formula, symmetry, functional, V/N [Å3/atom]
Cs3RbPu2Br9, "C2/m, monoclinic", r²SCAN+rVV10, 41.4
KZnScCl6, "P-31c, trigonal", r²SCAN+rVV10, 26.7
Y3Mg3CuAgAu, P-6, DFT (r2SCAN), 22.5
Cs3Sm2AcSe6, "C2/m, monoclinic", r²SCAN+rVV10, 34.9